Computed values

Bi2MgTe4 [R-3m] by r2SCAN+rVV10 → magnetic moment per atom 0.00 μ_B/atom
BiSn2Pt3Hf2Lu(1 3 0) surface [Imm2] by r2SCAN → γ_surf 1.63 J/m^2
SnTe(0 1 0) surface [Ama2] by r2SCAN+rVV10 → γ_surf 0.24 J/m^2
RbBa2Sr2BiCu2O8 [P-1] by r2SCAN → bulk modulus B0 55 GPa
LuGeSe3 [P21/c] by HSE06+D3 → magnetic moment per atom 0.00 μ_B/atom
Mn8Ca7Si17O48(1 -1 0) surface [P1] by r2SCAN+U (remark: may be polar) → γ_surf 0.94 J/m^2
LiSiB [Pnma] by r2SCAN → lowest energy change on exchanging the positions of two dissimilar atoms 1.84 eV
K3Na2Ag3Sn4O12 [C2/m] by r2SCAN → magnetic moment per atom 0.00 μ_B/atom